First-principles data

1. La4SbO4I (Cmmm): r2SCAN+D4 E_form -3.17 eV per atom
2. V2CrH6 (Immm): r2SCAN computed band gap 0.00 eV
3. Sr2InAlO5 (Pbcm): r2SCAN net magnetic moment μ 0.00 Bohr magnetons per atom
4. AgTiVO5 (Pnma): r2SCAN computed E_g^dir 1.87 eV
5. half-Heusler TiIrAs (F-43m): PBEsol volume per atom 16.9 Å³/atom
6. Ti4B2N (R-3m): r2SCAN volume per atom 11.6 Å³/atom
7. Mg2Ga2PN5 (Pc): r2SCAN+rVV10 energy above the convex hull of competing phases 10 meV/atom
8. BaMgVF6 (P2_1): r2SCAN+U maximum on-site magnetic moment 2.22 μ_B, net magnetization 0.00 T, energy of the lowest non-ferromagnetic order relative to the ferromagnetic state -3 meV per magnetic atom
9. Cu4SiO6 (C222): a test of r2SCAN+U's magnetic order (no splitting calculated) (remark: not an altermagnet) HSE06-calculated average altermagnetic (AM) splitting of opposite-spin bands 0.000 eV
10. cubic perovskite CsMgF3(110) surface: r2SCAN surface energy σ 0.45 J/m²
11. Lu6CdSnO12 (R3): HSE06 computed band gap 4.81 eV
12. Li5Ni2Sc2RuO10 (C2): r2SCAN+U E_form -2.29 eV per atom
13. cubic NiO, start: r²SCAN: spin-polarised G0W0@r2SCAN (with r2SCAN+U's spin-orbit coupling added) spin–orbit-corrected G₀W₀(r²SCAN) bandgap 3.65 eV, exchange splitting of the conduction band edge from G0W0 on top of r2SCAN including spin-orbit coupling 0.00 eV, E(lowest empty d) − E_CBM (G₀W₀/r²SCAN + SOC) 0.24 eV
14. La2ScNiPt2C4 (Pm): r2SCAN volume per atom 16.4 Å³/atom
15. Ca2TaTe4 (Immm): r2SCAN maximum on-site magnetic moment 0.58 μ_B, net magnetization 0.00 T, energy of the lowest non-ferromagnetic order relative to the ferromagnetic state -14 meV per magnetic atom
16. BaAu2S2 (I4_1/amd), light: 405, lifetime: 1, gap: HSE06, bands: semilocal: AMSET (on r2SCAN's bands) electron drift mobility in the PV cell 17.7 cm² V⁻¹ s⁻¹, hole mobility in the cell 6.0 cm² V⁻¹ s⁻¹